Computed values

antimony ad-atom on a single freestanding sheet of 2H-phase WSe2 was studied in HSE (remark: not checked against measurements), where its binding energy of the free neutral atom to the sheet (positive if bound) equals 0.04 eV. C_i (intralayer) in free-standing monolayer 2H-WS2 was studied in HSE (remark: the same atoms are lower as another defect; not checked against measurements), where its binding energy of the free neutral atom to the sheet (positive if bound) equals 2.50 eV. free-standing InSe monolayer with an F adatom was studied in HSE (remark: the same atoms are lower as another defect; not checked against measurements), where its binding energy of the free neutral atom to the sheet (positive if bound) equals 2.12 eV. Within rev-vdW-DF2, potassium ad-atom on a free-standing single sheet of hexagonal BN (remark: not checked against measurements) is found to have a binding energy of the free neutral atom to the sheet (positive if bound) of 0.19 eV.